Simulation summary

With r2SCAN meta-GGA, we obtain for an oxygen substitutional on arsenic next to hydrogen at an interstitial site in GaAs (gallium arsenide) (spin state with total moment 1 μB for defect charge +1 and 0 μB for defect charge 0, metastable form of the defect at charge 0) (remark: one charge is never the lowest (negative U); it has rearranged away from the named sites; one vibration describes it poorly; such values missed their lab check) an effective mode energy in charge state +1, one-dimensional +1/0 configuration coordinate of 13 meV, a SHR in charge state 0, from the geometry of charge state +1 of 39, an effective mode energy in charge state 0, one-dimensional +1/0 configuration coordinate of 13 meV and an emission FWHM at 0 K for electron capture in charge state +1 of 0.09 eV.